DFT results

1. Ag$_2$InGaO$_4$ [P$\bar{3}$m1]: derived from AMSET without the carriers' screening of phonons (r2SCAN's bands fitted to HSE06's, with spin-orbit coupling), and from the phonons' Boltzmann equation (r2SCAN) peak figure of merit with holes at 600 K for the lattice scaled from 300 K 0.159
2. In$_2$Te$_2$S [Imm2]: r2SCAN+rVV10 density 5.25 g/cm³, energy above competing phases 45 meV/atom, cohesive energy 3.17 eV/atom
3. Ba$_7$Sn$_3$O$_2$ [Cmmm], (010) facet: r²SCAN work function 2.62 eV
4. TaMo$_2$ [I4/mmm]: r2SCAN, from the optical spectrum plasma energy of the free electrons 7.02 eV
5. La$_2$Ni$_2$Ag [Cmmm]: anisotropic Eliashberg theory in r2SCAN superconducting temperature by anisotropic Eliashberg theory in r2SCAN, with any correction for spin-orbit coupling 1.6 K
6. PtSbTe [P2$_1$3]: the Boltzmann equation for a metal (r2SCAN, scaled by Ziman's formula, with PBEsol's spin-orbit correction) phonon-limited resistivity at 77 K by Ziman's formula in r2SCAN, with any correction for spin-orbit coupling 7.64 μΩ cm
7. Na$_2$Sn$_2$Bi [Cmmm]: r2SCAN+rVV10 net magnetic moment 0.00 μB per atom
8. CuTaO$_3$ [C2/m]: HSE06 electronic permittivity 4.14, lowest optical vibration at Γ 47 cm⁻¹, highest vibration at Γ, with the longitudinal shift 974 cm⁻¹
9. InTa7O19 [P-6c2]: r2SCAN+rVV10 largest acousto-optic figure of merit for longitudinal sound 3.56 10⁻¹⁵ s³/kg, largest Brillouin figure n⁷p²/ρv 301 10⁻⁹ m² s/kg, change of the mean refractive index with pressure -1.38 10⁻³ per GPa, largest stress-optic coefficient 23.48 per TPa
10. Bi$_3$InSe$_6$ [R3m]: rev-vdW-DF2 formation energy -0.41 eV per atom
11. Ag$_2$In$_2$TeS$_3$ [C2]: Boltzmann equation in r2SCAN+rVV10 share of the lattice thermal conductivity that is tunnelling between modes at 300 K by the Boltzmann equation in r2SCAN 17.84 %, ratio of the best direction's lattice thermal conductivity to the worst's at 300 K by the Boltzmann equation in r2SCAN 1.44, lattice thermal conductivity in its worst direction at 300 K by the Boltzmann equation in r2SCAN 0.50 W/(m K), mean width of the phonons, as a share of their frequency, at 300 K by the Boltzmann equation in r2SCAN 4.95 %, mean lattice thermal conductivity at 300 K by the Boltzmann equation in r2SCAN 0.59 W/(m K)
12. CsMo$_3$Se$_3$ [P6$_3$/m]: r2SCAN+rVV10 shear modulus 20 GPa, Young's modulus 51 GPa
13. ZnGa$_2$GeN$_4$ [I$\bar{4}$2m], (103) facet: r²SCAN surface energy 2.39 J/m²
14. Zn$_2$Sn$_2$Sb$_3$P [C2], temperature: 600, carriers: electrons, doping: 19: r²SCAN share of polar phonons in the pure crystal's scattering of electrons at 600 K 77 %, rate at which polar phonons scatter electrons in the pure crystal at 600 K 10.7 per ps, electrons' deformation potential 4.8 eV, electronic permittivity, as AMSET was given it 15.9
15. InHf3N2 [P63/mmc], (10-11) surface: r²SCAN surface energy 1.75 J/m²
16. AgBe2GaS4 [I-42m]: r²SCAN volume 17.7 Å³ per atom
17. Li2SbF5 [Cm]: r²SCAN electron mass in the lightest direction 1.02 mₑ, electron mass in the heaviest direction 2.28 mₑ, electrons' distance to the next band at their edge 1.27 eV, electrons' least distance to the next band, among the states near their edge 0.94 eV, distance from the electrons' edge to the other spin's 0.00 eV, hole mass in the lightest direction 1.95 mₑ
18. Bi$_{10}$Te$_3$ [R$\bar{3}$m]: r2SCAN+rVV10 bulk modulus 34 GPa
19. Ca$_2$ZnSi [P2$_1$/m]: r²SCAN bulk modulus 45 GPa
20. Tb$_6$Ni$_2$Hg [Immm]: r²SCAN formation energy -0.36 eV per atom
21. LiEuSn [Pnma]: r²SCAN net magnetic moment 0.00 μB per atom
22. Li$_2$MgGeTe$_4$ [I$\bar{4}$]: HSEsol volume 30.5 Å³ per atom
23. Sb8Se3 [R-3m]: r2SCAN+D4 bulk modulus 35 GPa
24. HfTi$_3$N$_2$ [Amm2]: r²SCAN formation energy -1.42 eV per atom